Computed values

Task: estimate the DFT (r2SCAN) result for an O atom (bonded to 3 In; 3.31 Å from the defect) at an O vacancy (charge 0; the missing O was bonded to 1 In and 2 Ga; nearest metals Ga at 1.5 Å, In at 2.1 Å, Ga at 2.1 Å, In at 3.0 Å and In at 3.5 Å) in amorphous In-Ga oxide (In:Ga = 2:1) (remark: not checked against measurements; a learned potential made the glass; with the core hole its sign may differ).
Answer: O 1s XPS binding energy shift (initial-state approximation) referenced to the mean of all O sites in the defect-free film 0.15 eV and initial-state ΔBE(O 1s) vs. the same atom without the defect 0.06 eV

Task: estimate the DFT (r2SCAN) result for an O atom (bonded to 2 In and 1 Ga; 3.43 Å from the defect) at interstitial H (charge -1; as a hydroxyl; nearest metals Ga at 2.3 Å, Ga at 2.3 Å, Ga at 2.7 Å, In at 2.8 Å and In at 2.9 Å) in amorphous In-Ga-Zn-O (In:Ga:Zn = 2:3:1) (remark: not checked against measurements; a learned potential made the glass; metals trap two of the electrons, and in HSE06 such forms are almost never as stable as charge +1; without the cell's charged background, about 0.2 eV higher per unit of positive charge; with the core hole its sign may differ).
Answer: O 1s XPS binding energy shift (initial-state approximation) referenced to the mean of all O sites in the defect-free film 0.04 eV and initial-state ΔBE(O 1s) vs. the same atom without the defect -0.04 eV

Task: estimate the DFT (r2SCAN) result for an O atom (bonded to 2 Ga and 1 Zn; to 3 Ga without the defect; 2.52 Å from the defect) at interstitial H (charge -1; as a hydroxyl; nearest metals Ga at 2.4 Å, Ga at 2.4 Å, Ga at 2.5 Å, In at 2.6 Å and Ga at 2.8 Å) in amorphous In-Ga-Zn-O (In:Ga:Zn = 1:4:1) (remark: not checked against measurements; a learned potential made the glass; metals trap two of the electrons, and in HSE06 such forms are almost never as stable as charge +1; includes a lasting rearrangement of the glass; without the cell's charged background, about 0.2 eV higher per unit of positive charge; with the core hole its sign may differ).
Answer: O 1s XPS binding energy shift (initial-state approximation) referenced to the mean of all O sites in the defect-free film -0.76 eV and initial-state ΔBE(O 1s) vs. the same atom without the defect -0.45 eV

Q: What does DFT (r2SCAN) give for an O atom (bonded to 3 In; to 3 In and 1 Zn without the defect; 3.72 Å from the defect) at an O vacancy (charge +2; the missing O was bonded to 3 In; nearest metals In at 2.3 Å, In at 2.3 Å, In at 2.4 Å, Zn at 3.1 Å and In at 3.6 Å) in amorphous In-Zn-O with In:Zn = 2:1 (remark: not checked against measurements; a learned potential made the glass; without the cell's charged background, about 0.2 eV higher per unit of positive charge; with the core hole its sign may differ)?
A: The O 1s XPS binding energy shift (initial-state approximation) referenced to the mean of all O sites in the defect-free film is 0.10 eV and the initial-state ΔBE(O 1s) vs. the same atom without the defect is -0.03 eV.